compound	symmetry	case	method	remark	magnetization M [Bohr magnetons per atom]	measured
Na2AuCoO4	Pm	-	r²SCAN	-	0.00	-
Sm2O2S	P-3m1	-	r²SCAN	-	2.00	-
ordered MnS0.4Te0.6	R3m	-	HSEsol	not the ground state	2.50	-
YMn2SiP	I4mm	-	HSE06	-	1.43	-
Cd2MnSe3 (cadmium manganese selenide)	P6_3mc	on the lattice of Cd2MnS3	PBEsol	-	0.82	-
intermetallic VAu5	P2/m	+1.5% biaxial strain in the (001) plane	HSE06	-	0.00	-
intermetallic Ni3Co2Cu	P-3m1	on the lattice of Ti3Co2Cu	PBEsol+SOC	-	0.95	-
Ba2CoSbO6	Fm-3m	-	r2SCAN-L	not the ground state	0.40	-
RbFeSe2 (rubidium iron selenide)	C2/c	+1.6% biaxial strain in the (010) plane, other dimensions held	r²SCAN	-	0.00	-
intermetallic CoNi3	R-3m	+2.4% biaxial strain in the (0001) plane, other dimensions held	LDA	-	0.87	unstrained CoNi3 (Fm-3m): saturation moment per atom 0.9 μB (extrapolated to 0 K and infinite field, magnetic induction)
GdScO3 (gadolinium scandium oxide)	Pnma	+3% uniaxial strain along [100]	r²SCAN	-	1.40	-
intermetallic CoNiAl2	Cm	on the lattice of PtNiAl2	TPSS	-	0.16	-
intermetallic ScFe2In	Fm-3m	-	LDA	-	0.47	-
Mn3ZnS2Te2	Pm	+2.4% shear strain between [001] and [010]	r2SCAN+rVV10	-	0.00	-
Mo2Ru3Ni	P-6m2	-	PBEsol	-	0.05	-
NaRuF6	P312	-	HLE17	-	0.38	-
intermetallic Co4Pt	I4/m	-	GAM	-	1.56	-
intermetallic NiAg	R-3m	-	HSE06	doubtful	0.42	-
ZrTiPbO2	Cmcm	-	optB88-vdW	-	0.16	-
CrHfAs2 (chromium hafnium arsenide)	P-3m1	+1% biaxial strain in the (0001) plane	HSEsol	-	0.00	-
Co2B	I4/mcm	-0.8% biaxial strain in the (001) plane	optB88-vdW	-	0.61	unstrained Co2B (Al2Cu type, I4/mcm): saturation moment per atom 0.507 μB (bulk magnetic measurements)
intermetallic YTiInGa	F-43m	-	PBEsol+SOC	not the ground state	0.27	-
FeRh2In	P4/mmm	-4.5% uniaxial strain along [100]	r2SCAN+SOC	-	1.14	-
Ni7Ag	Fm-3m	on the lattice of Pd7Ag	HSE06	-	0.73	-
InGaAlVAs4	Pm	+0.8% uniaxial strain along [100]	r2SCAN+D3(BJ)	-	0.25	-
MnCoF6	R-3	-	TASK	not the ground state	0.78	-
intermetallic CrFe2Pd2	I4/mmm	at 3 GPa	PBEsol	doubtful	0.66	-
Tl2VF6 (thallium vanadium fluoride)	Fm-3m	+1.6% uniaxial strain along [111], other dimensions held	SCAN+rVV10	-	0.11	-
intermetallic FePt2Ni	P4/mmm	-	WC	-	1.16	-
TiMnTe4 (titanium manganese telluride)	P-3m1	at 1 GPa	r2SCAN+rVV10	-	0.51	-
ZnV2O4 (zinc vanadium oxide)	Fd-3m	-	PBEsol+SOC	not the ground state	0.56	-
intermetallic FeMnNi	I4mm	on the lattice of FePdNi	LDA	-	1.97	-